DFT results

Crystal	Symmetry	Theory	Remark	Enthalpy of formation [eV atom⁻¹]
Pd2Ag5	C2/c	DFT-HSE06	doubtful: it includes the strain energy of another functional's geometry	-0.10
CsPbInCl₆	P312, No. 149	DFT-HSE06	-	-1.48
V4Pd	Fmmm	DFT-PBEsol	-	-0.10
Ge₆SSeTe₄	P3m1, No. 156	DFT (LDA)	-	-0.12
LaRu₂Ge₂	I4/mmm, No. 139	r²SCAN+SOC	-	-0.74
CdGaSbSe	R3m, No. 160	r²SCAN+SOC	doubtful: it includes the strain energy of another functional's geometry	-0.48
La₅CS₄	I4/m, No. 87	DFT-r2SCAN	-	-2.03
VZn₅Pt₃	Imm2, No. 44	DFT-r2SCAN	-	-0.44
Sr₂Bi₂Cu₂S₄TeSe	Amm2, No. 38	r²SCAN-L	doubtful: it includes the strain energy of another functional's geometry	-0.93
Ba₄Zn₂AgAl	Pmm2, No. 25	PET-OMat-S (machine-learned potential)	-	-0.18
Ra2Sn	Fm-3m	DFT-HSE06	-	-0.51
La₂MnGaO₆	R3̄, No. 148	DFT-r2SCAN	-	-2.95
Fe2Ni12AlGa	I4/mmm	DFT-r2SCAN	doubtful: it includes the strain energy of another functional's geometry	-0.24
SrCaPtAu	F4̄3m, No. 216	DFT-PBEsol	-	-0.71
CoPS	P21/c	DFT-PBEsol	-	-0.72
Pd₂SeS₃	P2₁, No. 4	MS-PBEl	doubtful: it includes the strain energy of another functional's geometry	-0.19